Compound	Space group	System	Functional	Remark	Result
tetragonal intermetallic Ti8Mo2NiPt	I4/mmm	-	DFT-HSE06	-	near-Fermi-level density of states (DOS, window half-width ≈ 0.4 eV) 0.983 states/eV per atom
monoclinic tungsten aluminum oxide (WAlO4)	P21/c	-	DFT-r2SCAN	-	near-Fermi-level density of states (DOS, window half-width ≈ 0.4 eV) 0.466 states/eV per atom; polycrystalline shear modulus in the Voigt-Reuss-Hill approximation 112.3 GPa; aggregate Young's modulus Y (VRH) 292.4 GPa; energy relative to the C2/m phase 144.3 meV per atom; isotropic Poisson ratio (VRH) 0.302; polycrystalline longitudinal sound velocity 7.265 km/s
TiMo3Si2C6	P3m1	+1.5% uniaxial strain along [0001]	DFT (LDA)	-	near-Fermi-level density of states (DOS, window half-width ≈ 0.4 eV) 0.442 states/eV per atom
orthorhombic chromium tungsten silicide (CrWSi4)	F222	-	DFT-PBEsol	-	near-Fermi-level density of states (DOS, window half-width ≈ 0.4 eV) 0.308 states/eV per atom; highest phonon frequency at q = 0 for the cell used in the calculation 472.4 cm-1
tetragonal tantalum titanium carbide (TaTi2C3)	P4/nmm	-	DFT-HSE06	-	near-Fermi-level density of states (DOS, window half-width ≈ 0.4 eV) 0.187 states/eV per atom
orthorhombic intermetallic SrNi2Zn2	Fmmm	-	BEEF-vdW	-	near-Fermi-level density of states (DOS, window half-width ≈ 0.4 eV) 0.531 states/eV per atom; highest phonon frequency at q = 0 for the cell used in the calculation 211.0 cm-1
monoclinic Sc6Bi2PS3	C2/m	-	DFT-PBEsol	-	near-Fermi-level density of states (DOS, window half-width ≈ 0.4 eV) 0.438 states/eV per atom; polycrystalline shear modulus in the Voigt-Reuss-Hill approximation 49.19 GPa; aggregate Young's modulus Y (VRH) 123.7 GPa; isotropic Poisson ratio (VRH) 0.258; polycrystalline longitudinal sound velocity 5.182 km/s; aggregate shear-wave velocity V_S 2.961 km/s
tetragonal intermetallic Sc4HfZrCo6	I4/mmm	-	DFT-PBEsol	-	near-Fermi-level density of states (DOS, window half-width ≈ 0.4 eV) 0.616 states/eV per atom; spin polarization near the Fermi level 14.58 %; polycrystalline shear modulus in the Voigt-Reuss-Hill approximation 62.44 GPa; aggregate Young's modulus Y (VRH) 162.2 GPa; highest phonon frequency at q = 0 for the cell used in the calculation 297.0 cm-1; largest local spin magnetic moment μ_spin 0.592 μ_B
orthorhombic intermetallic CaZr2Ir2	Fmmm	-	MS1	-	near-Fermi-level density of states (DOS, window half-width ≈ 0.4 eV) 0.632 states/eV per atom
tetragonal rubidium fluoride (RbF2)	I4/mmm	-	vdW-DF-cx	doubtful: the average over energy may be far from the value at the Fermi level itself, and can even change the other way	near-Fermi-level density of states (DOS, window half-width ≈ 0.4 eV) 0.898 states/eV per atom
trigonal hafnium niobium vanadium nitride (HfNbVN3)	P312	-	BEEF-vdW	-	near-Fermi-level density of states (DOS, window half-width ≈ 0.4 eV) 0.430 states/eV per atom; spin polarization near the Fermi level -20.45 %; largest local spin magnetic moment μ_spin 1.137 μ_B
tetragonal ZrScRu2Co4C2	I4/mmm	-	HISS	-	near-Fermi-level density of states (DOS, window half-width ≈ 0.4 eV) 0.305 states/eV per atom; spin polarization near the Fermi level 13.07 %; largest local spin magnetic moment μ_spin 1.551 μ_B
NbCuAg	P63/mmc	-	DFT-PBEsol	-	near-Fermi-level density of states (DOS, window half-width ≈ 0.4 eV) 0.370 states/eV per atom; polycrystalline shear modulus in the Voigt-Reuss-Hill approximation 78.17 GPa; aggregate Young's modulus Y (VRH) 203.6 GPa; highest phonon frequency at q = 0 for the cell used in the calculation 250.8 cm-1; energy of mixing ΔE_mix (reference states: NbCu2 and NbAg2, both in space group P6/mmm) 28.60 meV per atom; isotropic Poisson ratio (VRH) 0.302
orthorhombic intermetallic Ti8ZnCd	Cmmm	-	optB88-vdW	-	near-Fermi-level density of states (DOS, window half-width ≈ 0.4 eV) 1.293 states/eV per atom
Ca4N4SeS	C2	-	PBEsol+D3(BJ)	-	near-Fermi-level density of states (DOS, window half-width ≈ 0.4 eV) 0.497 states/eV per atom; energy of mixing ΔE_mix (reference states: Ca2N2S and Ca2N2Se, both in space group C2/c) 3.468 meV per atom
1T-NbS2	P-3m1	-	GFN1-xTB (tight binding)	-	near-Fermi-level density of states (DOS, window half-width ≈ 0.4 eV) 0.934 states/eV per atom
Pt8AgAu	P2/m	-	DFT-PBEsol	-	near-Fermi-level density of states (DOS, window half-width ≈ 0.4 eV) 1.215 states/eV per atom; polycrystalline shear modulus in the Voigt-Reuss-Hill approximation 62.17 GPa; aggregate Young's modulus Y (VRH) 172.4 GPa; highest phonon frequency at q = 0 for the cell used in the calculation 210.0 cm-1; energy of mixing ΔE_mix (reference states: Pt4Ag and Pt4Au, both in space group R-3m) -5.932 meV per atom; isotropic Poisson ratio (VRH) 0.387
IrGe	P63/mmc	-	WC	-	near-Fermi-level density of states (DOS, window half-width ≈ 0.4 eV) 0.386 states/eV per atom
trigonal intermetallic W2RhCuAl8	P312	-	MS-B86bl	-	near-Fermi-level density of states (DOS, window half-width ≈ 0.4 eV) 0.505 states/eV per atom
tetragonal iridium gallium oxide (IrGaO4)	I41md	-	DFT-PBEsol	-	near-Fermi-level density of states (DOS, window half-width ≈ 0.4 eV) 0.385 states/eV per atom; polycrystalline shear modulus in the Voigt-Reuss-Hill approximation 99.21 GPa; aggregate Young's modulus Y (VRH) 261.6 GPa; elastic stiffness coefficient c11 453.9 GPa; elastic stiffness coefficient c12 65.41 GPa; elastic stiffness coefficient c13 170.8 GPa
cubic intermetallic CrGa4	Im-3m	-	HISS	doubtful	near-Fermi-level density of states (DOS, window half-width ≈ 0.4 eV) 0.086 states/eV per atom
hexagonal hafnium molybdenum nitride (HfMoN2)	P-6m2	-	r²SCAN+SOC	-	near-Fermi-level density of states (DOS, window half-width ≈ 0.4 eV) 0.417 states/eV per atom
Pd6AgAu3Sn2	Cm	-	DFT-r2SCAN	-	near-Fermi-level density of states (DOS, window half-width ≈ 0.4 eV) 0.300 states/eV per atom
monoclinic intermetallic PdAg5	P2/m	-	rVV10	-	near-Fermi-level density of states (DOS, window half-width ≈ 0.4 eV) 0.273 states/eV per atom
tetragonal Zr4Nb4SiGe3	I4mm	-	TM	-	near-Fermi-level density of states (DOS, window half-width ≈ 0.4 eV) 0.501 states/eV per atom
monoclinic intermetallic Zr4AgIn	P2/m	-	DFT-r2SCAN	-	near-Fermi-level density of states (DOS, window half-width ≈ 0.4 eV) 0.850 states/eV per atom
tetragonal intermetallic Ti8CuAgZn2	I4/mmm	-	vdW-DF-cx	-	near-Fermi-level density of states (DOS, window half-width ≈ 0.4 eV) 0.879 states/eV per atom
rhombohedral titanium cobalt platinum germanide (Ti3Co2PtGe3)	R32	-	DFT-PBEsol	-	near-Fermi-level density of states (DOS, window half-width ≈ 0.4 eV) 0.743 states/eV per atom; spin polarization near the Fermi level -1.34 %; polycrystalline shear modulus in the Voigt-Reuss-Hill approximation 81.08 GPa; aggregate Young's modulus Y (VRH) 211.6 GPa; highest phonon frequency at q = 0 for the cell used in the calculation 298.4 cm-1; largest local spin magnetic moment μ_spin 0.194 μ_B
orthorhombic intermetallic TiMo2Ga9	Fmmm	-	WC	-	near-Fermi-level density of states (DOS, window half-width ≈ 0.4 eV) 0.418 states/eV per atom
tetragonal intermetallic Y3PdLi2	P4/mmm	-	DFT-HSE06	-	near-Fermi-level density of states (DOS, window half-width ≈ 0.4 eV) 0.733 states/eV per atom; highest phonon frequency at q = 0 for the cell used in the calculation 337.8 cm-1
orthorhombic Tl2O2ClI	Pmm2	-	DFT (LDA)	-	near-Fermi-level density of states (DOS, window half-width ≈ 0.4 eV) 0.153 states/eV per atom
monoclinic calcium titanium selenide (CaTi2Se5)	C2	-	r²SCAN+rVV10	-	near-Fermi-level density of states (DOS, window half-width ≈ 0.4 eV) 0.177 states/eV per atom